Ca3(BO3)2 (Pnnm) by r²SCAN -> electronic permittivity 2.87, ionic permittivity 5.06, refractive index 1.69, birefringence 0.020, reflectance below the gap 0.066, electronic polarisability 12.5 Å³ per formula unit
Mn6SrO11 (Cmc21, #36), at T = 600 K by r2SCAN+U -> lattice thermal conductivity within one 100 nm grain (a) 2.7 W/(m K), lattice thermal conductivity within one 100 nm grain (b) 1.8 W/(m K), lattice thermal conductivity within one 100 nm grain (c) 1.8 W/(m K)
Ti2ZrO6 (Cm, #8) by r²SCAN -> elastic constant (C11) 298 GPa, elastic constant (C12) 125 GPa, elastic constant (C13) 130 GPa, elastic constant (C22) 324 GPa, elastic constant (C23) 114 GPa, elastic constant (C33) 269 GPa
NiAg2Ba2O2Se2 (I4/mmm, #139) by r²SCAN -> percent change of axes for 1 percent of volume (a) 0.18, percent change of axes for 1 percent of volume (c) 0.64
Zn2Ni3O8 (C2/m) by r2SCAN+U -> rms displacement at 298 K (O, a) 0.075 Å, rms displacement at 298 K (O, b) 0.071 Å, rms displacement at 298 K (O, c) 0.071 Å
half-Heusler ZnNiSb by PBEsol + spin-orbit coupling -> resistivity at 300 K 8.0 μΩ cm
Rh3SmC (Pm-3m, #221) by r²SCAN -> resistivity rise at 300 K 0.38 % per K, resistivity at 77 K 3.5 μΩ cm, resistivity of 8nm wire along best of three axes at 300 K 130 μΩ cm, current weighted mean free path at 300 K 38 nm, Drude lifetime at 300 K 36 fs, electronic thermal conductivity by Wiedemann Franz at 300 K 33 W/(m K)
double perovskite HoNaCs2Cl6, hole transport by r2SCAN + spin-orbit coupling -> Seebeck coefficient at 300 K (doping 1e+18 per cm³) 736 μV/K, Seebeck coefficient at 300 K (doping 1e+19 per cm³) 538 μV/K, Seebeck coefficient at 300 K (doping 1e+20 per cm³) 341 μV/K, Seebeck coefficient at 300 K (doping 1e+21 per cm³) 150 μV/K
SnN2H4F2 (C2/m, #12) by r2SCAN+rVV10 -> energy above hull 0.0 meV/atom, cohesive energy 3.80 eV/atom, density 3.79 g/cm³, formation energy with spin-orbit coupling -1.110 eV/atom
CoCsCl3 (P63/mmc, #194), at T = 300 K by r2SCAN+U+rVV10 -> median free path (heat carriers) 8.6 nm, median speed (heat carriers) 2.1 km/s, median lifetime (heat carriers) 4.3 ps
pseudocubic Si3P4 (P-43m), holes by HSE06 + spin-orbit coupling -> Seebeck coefficient at 600 K (doping 1e+18 per cm³) 726 μV/K, Seebeck coefficient at 600 K (doping 1e+19 per cm³) 528 μV/K, Seebeck coefficient at 600 K (doping 1e+20 per cm³) 332 μV/K, Seebeck coefficient at 600 K (doping 1e+21 per cm³) 150 μV/K
CoNaPO4 (P21/c, #14) by r2SCAN+U -> rms displacement along one axis at 0 K (Na) 0.067 Å, rms displacement along one axis at 0 K (Co) 0.045 Å, rms displacement along one axis at 0 K (P) 0.044 Å, rms displacement along one axis at 0 K (O) 0.065 Å
LaTeCl (P4/nmm, #129) by r2SCAN+rVV10 -> mean phonon frequency (La) 102 cm-1, mean phonon frequency (Te) 98 cm-1, mean phonon frequency (Cl) 183 cm-1
AlPdLiF6 (P-31c, #163) by r2SCAN and HSE06 -> static dielectric constant 5.7
Y2SrO4 (Cmcm, #63), at T = 300 K by r²SCAN -> frequency below which heat is carried (50%) 81 cm-1, frequency below which heat is carried (90%) 196 cm-1
CoMg2F6 (R3, #146) by r2SCAN+U and HSE06 -> electronic permittivity 1.99, ionic permittivity 2.79, refractive index 1.41, birefringence 0.019, reflectance below the gap 0.029, electronic polarisability 6.40 Å³ per formula unit
Bi2Sr2O5 (Pnma, #62), at T = 300 K by r²SCAN -> median speed (heat carriers along the worst direction) 1.2 km/s, median lifetime (heat carriers along the worst direction) 24 ps
NiS2C2N2 (C2/m, #12) by r2SCAN+rVV10 -> rms displacement at 298 K (N, a) 0.092 Å, rms displacement at 298 K (N, b) 0.130 Å, rms displacement at 298 K (N, c) 0.126 Å, rms displacement at 298 K (S, a) 0.093 Å, rms displacement at 298 K (S, b) 0.117 Å, rms displacement at 298 K (S, c) 0.115 Å
AuCaBaSb (F-43m, #216) by r2SCAN+rVV10 and r2SCAN -> elastic constant (C11) 84.2 GPa, elastic constant (C12) 21.8 GPa, elastic constant (C44) 7.9 GPa
Rh4MgCu2S8 (R-3m, #166) by r²SCAN -> strongest infrared line 160 cm-1, strongest infrared line's intensity 419 km/mol, total infrared intensity 2560 km/mol, highest polar longitudinal frequency 391 cm-1
AlScCO (R-3m, #166) by r²SCAN -> rms displacement at 298 K (Sc, c) 0.103 Å, rms displacement at 298 K (Sc, perpendicular to c) 0.058 Å, rms displacement at 298 K (Al, c) 0.055 Å, rms displacement at 298 K (Al, perpendicular to c) 0.061 Å, rms displacement at 298 K (C, c) 0.076 Å, rms displacement at 298 K (C, perpendicular to c) 0.059 Å
VMgF4 (Cmmm, #65), at T = 300 K by r2SCAN+U -> lattice thermal conductivity 17 W/(m K), isotopically pure lattice thermal conductivity 17 W/(m K), lattice thermal conductivity in 100 nm grains 13 W/(m K), lattice thermal diffusivity 5.7 mm²/s, isochoric heat capacity 2.92 MJ/(m³ K), heat capacity weighted anharmonic linewidth percent of frequency 1.4
Hg2AgBS4 (Pmn21, #31) by r²SCAN -> volume 20.8 Å³ per atom
SnCr4AgSe8 (F-43m, #216), at T = 600 K by r²SCAN (remark: metallic, and in good metals electrons carry most of the heat; the lattice part leaves out scattering by electrons, so may be too high) -> lattice thermal conductivity 1.8 W/(m K), isotopically pure lattice thermal conductivity 1.8 W/(m K), lattice thermal conductivity in 100 nm grains 1.3 W/(m K), lattice thermal diffusivity 0.99 mm²/s, isochoric heat capacity 1.79 MJ/(m³ K), heat capacity weighted anharmonic linewidth percent of frequency 3.0